First-principles data

compound; symmetry; theory; cohesive energy [eV/atom]; experiment
SrClBr; P4/nmm, #129; AFQMC; 4.147; -
BSe; R-3m, #166; AFQMC; 4.577; -
InGaAlP3; Cm; AFQMC; 3.821; -
KAlSiO₄; I-4, #82; AFQMC; 5.936; -
zinc-blende AlP; -; AFQMC; 4.310; cohesive energy = 4.26 eV per atom
chalcopyrite-type NaPN₂; -; AFQMC; 4.346; -
PbClBr; P3m1, #156; AFQMC; 3.151; -
Li₂TlPO₄; I-42m, #121; AFQMC; 4.689; -
cubic CaGeO₃ perovskite; Pm-3m, #221; AFQMC; 5.291; -
ZnGaAsS; R3m, #160; AFQMC; 3.273; -
Sr₂SH₂; I4/mmm, #139; AFQMC; 3.503; -
MgGeS₃; R-3, #148; AFQMC; 3.712; -
KTlS; P3m1; AFQMC; 2.882; -
ZnN2F2; C2/m; AFQMC; 4.082; -
CsMgH₂F; P4/mmm, #123; AFQMC; 2.945; -
BaZnBO₃F; P-6, #174; AFQMC; 5.470; -
LiAuC₂; P-6m2, #187; AFQMC; 4.876; -
SbSeBr; P21/m; AFQMC; 2.727; -
Al₄NAs₂P; I-4, #82; AFQMC; 4.324; -
AgZn₂BO₄; I-42m, #121; AFQMC; 4.519; -
Al2SiS; I-42d; AFQMC; 4.193; -
cubic BAs; F-43m; AFQMC; 4.626; -
BaC₂; C2/c, #15; AFQMC; 5.771; -
AlOCl; Pmmn, #59; AFQMC; 5.238; -
BSiPN₄; R3, #146; AFQMC; 5.717; -
ordered AlTe₀.₅S₀.₅; C2/m, #12; AFQMC; 3.874; -
cubic GeTe; -; AFQMC; 3.102; GeTe (R3m): cohesive energy = 589 kJ/mol (heats of formation)
ordered Al₀.₇₅Ga₀.₂₅O; P1, #1; AFQMC; 5.531; -
CaCdO₂; R-3m, #166; AFQMC; 4.375; -
GaAlPSb; R3m; AFQMC; 3.626; -
Cu2Bi2O2SSe; P4mm; AFQMC; 3.658; -
BeC₂; P4₂/mnm, #136; AFQMC; 5.471; -